Calculated properties

1. tetragonal NbPd₅Al (No. 123), Pd_{Al} (q = 0) defect, vs. pure elements, 28 atoms/cell: HSE06 (remark: doubtful: it includes the strain energy of another functional's geometry) energy of formation 2.50 eV
2. tetragonal MnAuZn₆ (No. 123): PBEsol cell length a 3.923 angstrom, c lattice constant 7.231 angstrom